According to SevenNet-l3i5+D3(BJ) (machine-learned potential), BiTeF (P63mc, hexagonal) has an elastic constant C44 of 3.47 GPa and a Poisson's ratio (Hill average) of 0.397.
At the DFT-PBEsol level, NbTa2TiC4 (P4/mmm, tetragonal) shows an elastic constant C44 of 184.6 GPa, a Poisson's ratio (Hill average) of 0.217, a longitudinal speed of sound in a polycrystal of 7.618 km/s, a transverse speed of sound in a polycrystal of 4.577 km/s and an elastic Debye temperature of 683.4 K.
According to rVV10, VMgI4 (R-3m, rhombohedral) has an elastic constant C44 of 6.49 GPa, a largest spin moment on one atom of 2.783 μB and a Poisson's ratio (Hill average) of 0.277.
According to SevenNet-l3i5 (machine-learned potential), V2HfN (P4/nmm, tetragonal) has an elastic constant C44 of 50.10 GPa, a Poisson's ratio (Hill average) of 0.327, a longitudinal speed of sound in a polycrystal of 5.618 km/s, a transverse speed of sound in a polycrystal of 2.846 km/s and an elastic Debye temperature of 402.6 K.
At the SevenNet-0 (machine-learned potential) level, In2CO (I-42d, tetragonal) shows an elastic constant C44 of 44.58 GPa and a Poisson's ratio (Hill average) of 0.354.
According to PET-MAD-S 1.6 (machine-learned potential), BeZn3STe3 (R3m) has an elastic constant C44 of 26.80 GPa, a Poisson's ratio (Hill average) of 0.267, a longitudinal speed of sound in a polycrystal of 4.289 km/s, a transverse speed of sound in a polycrystal of 2.417 km/s and an elastic Debye temperature of 275.2 K.
According to MACE-MPA-0 (machine-learned potential), CuHf2As4 (P-4m2, tetragonal) has an elastic constant C44 of 70.73 GPa, a Poisson's ratio (Hill average) of 0.277, a longitudinal speed of sound in a polycrystal of 4.707 km/s, a transverse speed of sound in a polycrystal of 2.615 km/s and an elastic Debye temperature of 328.4 K.
According to SevenNet-0 (machine-learned potential), Al6GaSb4As3 (R3m, rhombohedral) has an elastic constant C44 of 18.52 GPa, a Poisson's ratio (Hill average) of 0.326, a Vickers hardness (empirical estimate) of 3.139 GPa, a longitudinal speed of sound in a polycrystal of 4.416 km/s, a transverse speed of sound in a polycrystal of 2.246 km/s and an elastic Debye temperature of 249.3 K.
At the PET-MAD-S 1.6 (machine-learned potential) level, NbRh2Pt (P4/mmm) shows an elastic constant C44 of 160.9 GPa, a Poisson's ratio (Hill average) of 0.274, a longitudinal speed of sound in a polycrystal of 5.484 km/s, a transverse speed of sound in a polycrystal of 3.059 km/s and an elastic Debye temperature of 413.1 K.
According to PET-OMat-S (machine-learned potential), In2Ga2AlSb5 (R3m) has an elastic constant C44 of 19.90 GPa, a Poisson's ratio (Hill average) of 0.275, a Vickers hardness (empirical estimate) of 3.312 GPa, a longitudinal speed of sound in a polycrystal of 3.723 km/s, a transverse speed of sound in a polycrystal of 2.072 km/s and an elastic Debye temperature of 214.9 K.
According to DFT-PBEsol, Hg6S3Se2Te (R3m, rhombohedral) has an elastic constant C44 of 11.85 GPa, a Poisson's ratio (Hill average) of 0.377, a longitudinal speed of sound in a polycrystal of 3.014 km/s, a transverse speed of sound in a polycrystal of 1.341 km/s and an elastic Debye temperature of 148.5 K.
According to PET-OMat-S (machine-learned potential), IrCe (P63/mmc, hexagonal) has an elastic constant C44 of 28.45 GPa, a Poisson's ratio (Hill average) of 0.380, a longitudinal speed of sound in a polycrystal of 3.576 km/s, a transverse speed of sound in a polycrystal of 1.574 km/s and an elastic Debye temperature of 185.1 K.